ordered Zr$_{0.5}$Ti$_{0.5}$N (R$\bar{3}$m, No. 166), Vac$_{\mathrm{N}}$ (q = 0), 28-site supercell
functional: r2SCAN
average outward movement of the atoms coordinating the defect site: 0.077 angstrom
greatest distance moved by any host atom: 0.116 angstrom

ordered Mg$_{2}$Sn$_{0.5}$Si$_{0.5}$O$_{4}$ (F$\bar{4}$3m, No. 216), Sn$_{\mathrm{Mg}}$ (q = 0), 28-site supercell
functional: r2SCAN
average outward movement of the atoms coordinating the defect site: 0.162 angstrom
greatest distance moved by any host atom: 0.468 angstrom

wurtzite gallium(III) phosphide (P6$_{3}$mc, No. 186), P$_{\mathrm{Ga}}$ (q = 0), 36-site supercell
functional: PBE
average outward movement of the atoms coordinating the defect site: 0.040 angstrom
greatest distance moved by any host atom: 0.041 angstrom

monoclinic GaTe (C2/m), neutral Ga vacancy (site 1 of 3), 36-atom cell
functional: PBE+D3(BJ)
average outward movement of the atoms coordinating the defect site: -0.461 angstrom
greatest distance moved by any host atom: 0.825 angstrom

In2GaAlN4 (I-4), neutral In vacancy (site 1 of 2), under +1.5% of biaxial strain in the (001) plane, 32-atom cell
functional: PBEsol
average outward movement of the atoms coordinating the defect site: 0.348 angstrom
greatest distance moved by any host atom: 0.350 angstrom

ordered Sn$_{0.25}$Ge$_{0.75}$ (R3m, No. 160), Vac$_{\mathrm{Sn}}$ (q = 0), 28-site supercell
functional: PBEsol
average outward movement of the atoms coordinating the defect site: -0.581 angstrom
greatest distance moved by any host atom: 0.701 angstrom

dipalladium silicide (P31m, No. 157), Vac$_{\mathrm{Si}}$ (q = 0) (site 1 of 2), 27-site supercell
functional: PBE
average outward movement of the atoms coordinating the defect site: 0.063 angstrom
greatest distance moved by any host atom: 0.232 angstrom

ordered Ga$_{0.75}$Al$_{0.25}$As (Amm2, No. 38), Vac$_{\mathrm{Al}}$ (q = 0), 32-site supercell
functional: PBE
average outward movement of the atoms coordinating the defect site: -0.197 angstrom
greatest distance moved by any host atom: 0.224 angstrom

GaAlSb2 (Cm), neutral Ga vacancy (site 1 of 3), 36-atom cell
functional: LDA
average outward movement of the atoms coordinating the defect site: -0.304 angstrom
greatest distance moved by any host atom: 0.378 angstrom

ordered Hf$_{0.5}$Ti$_{0.5}$Si (Pmn2$_{1}$, No. 31), Vac$_{\mathrm{Hf}}$ (q = 0), 32-site supercell
functional: PBEsol
average outward movement of the atoms coordinating the defect site: -0.090 angstrom
greatest distance moved by any host atom: 0.133 angstrom

Hf$_{3}$Si$_{2}$ (P4/mbm, No. 127), Vac$_{\mathrm{Si}}$ (q = 0), 30-site supercell
functional: r2SCAN
average outward movement of the atoms coordinating the defect site: 0.001 angstrom
greatest distance moved by any host atom: 0.034 angstrom

Bi$_{2}$SO$_{5}$ (Aem2, No. 39), Vac$_{\mathrm{Bi}}$ (q = 0) (5-fold site), 32-site supercell
functional: PBE+D3(BJ)
average outward movement of the atoms coordinating the defect site: 0.109 angstrom
greatest distance moved by any host atom: 0.587 angstrom

ordered W$_{0.5}$Mo$_{0.5}$O$_{3}$ (P4mm, No. 99), W$_{\mathrm{Mo}}$ (q = 0), 32-site supercell
functional: PBE
average outward movement of the atoms coordinating the defect site: 0.006 angstrom
greatest distance moved by any host atom: 0.014 angstrom

nickeline (nickel monoarsenide), Vac$_{\mathrm{Ni}}$ (q = 0), 32-site supercell
functional: r2SCAN
average outward movement of the atoms coordinating the defect site: -0.037 angstrom
greatest distance moved by any host atom: 0.130 angstrom

ordered Mg$_{0.375}$Zn$_{0.625}$S (Pm, No. 6), Vac$_{\mathrm{Mg}}$ (q = 0) (site 3 of 3), 32-site supercell
functional: r2SCAN
average outward movement of the atoms coordinating the defect site: 0.064 angstrom
greatest distance moved by any host atom: 0.191 angstrom

ordered Sn$_{0.2}$Si$_{0.8}$C (R3m, No. 160), Vac$_{\mathrm{C}}$ (q = 0) (site 2 of 5), 40-site supercell
functional: PBEsol
average outward movement of the atoms coordinating the defect site: -0.058 angstrom
greatest distance moved by any host atom: 0.120 angstrom